Simulation summary

compound  system  theory  remark  intensity-weighted ⟨ν̃_harm⟩ [cm-1]
bare Ru(0001)  band of the symmetric Ru-F stretch of F bonded to three Ru (3 modes per cell) at the reacting site after the step WF4* → WF3* + F* (earlier: WF6 dissociates at its bond to F, then the fragment gives F to the face), 1.0 nm² cell  PBEsol  such values missed their lab check in r2SCAN+rVV10; the product may have lower forms  392